Calculated properties

Formula & System & Method & Remark & Result \\
\hline
AlI$_{2}$ adsorbed on Al/Cu-terminated η2-CuAl(001) (axes b < c < a) & - & rev-vdW-DF2 & some starts fell apart, so it may be short-lived & shortest Al-Al bond length at the adsorbate/surface interface 2.52 Å; shortest interfacial Al–Cu bond, adsorbate Al to surface Cu 2.65 Å; shortest interfacial I–Al bond, adsorbate I to surface Al 2.89 Å; internal Al-I bond length of the adsorbate 2.66 Å \\
AlHI$_{2}$ on Al-terminated NiAl(100) & - & rev-vdW-DF2 & - & shortest Al-Al bond length at the adsorbate/surface interface 2.54 Å; shortest interfacial I–Al bond, adsorbate I to surface Al 2.73 Å; internal Al-H bond length of the adsorbate 1.59 Å; internal Al-I bond length of the adsorbate 2.77 Å \\
Al(C$_{2}$H$_{5}$)$_{2}$Br adsorbed on Al-terminated D023-ZrAl$_{3}$(110) & - & rev-vdW-DF2 & some starts fell apart, so it may be short-lived & shortest Al-Al bond length at the adsorbate/surface interface 2.75 Å; shortest interfacial Al–Zr bond, adsorbate Al to surface Zr 2.85 Å; shortest interfacial Br–Al bond, adsorbate Br to surface Al 2.52 Å; shortest interfacial C–Al bond, adsorbate C to surface Al 2.11 Å; internal Al-Br bond length of the adsorbate 2.65 Å; longest Al-C bond length in the adsorbate 2.48 Å \\
AlF3 adsorbed on Al-terminated Ni2Al3(10-11) & - & rev-vdW-DF2 & - & shortest Al-Al bond length at the adsorbate/surface interface 2.52 Å; shortest interfacial F–Al bond, adsorbate F to surface Al 1.88 Å; longest Al-F bond length in the adsorbate 1.86 Å \\
Al(CH3)2Cl adsorbed on Al/Sc-terminated Al3Sc(111) precovered with 2.5 (MeCp) per nm² & 2.03 nm² cell & rev-vdW-DF2 & the surface itself rearranges; the layer rearranges into a higher form than its reference, and a lower one may exist; may include a further rebuilding of the surface & shortest Al-Al bond length at the adsorbate/surface interface 2.98 Å; shortest interfacial Al–Sc bond, adsorbate Al to surface Sc 3.22 Å; shortest interfacial Cl–Sc bond, adsorbate Cl to surface Sc 2.59 Å; longest Al-C bond length in the adsorbate 2.00 Å; internal Al-Cl bond length of the adsorbate 2.31 Å \\